DFT results

| Crystal | System | Method | Remark | ⟨d_bond⟩ in cation layer 7 from the P+ face [Å] | ⟨d_bond⟩ in cation layer 8 from the P+ face [Å] |
|---|---|---|---|---|---|
| unsupported 8-cation-layer (011) slab cleaved from ferroelectric o-Hf0.5Zr0.5O2 (Pca21) | polar axis c, Hf and Zr in alternate planes, at -3% biaxial strain, with 1 × (OH⁻ added on the positive face and H⁺ added on the negative face) per 35 Å² cell | r²SCAN+rVV10 | not checked against measurements | 2.163 | 2.105 |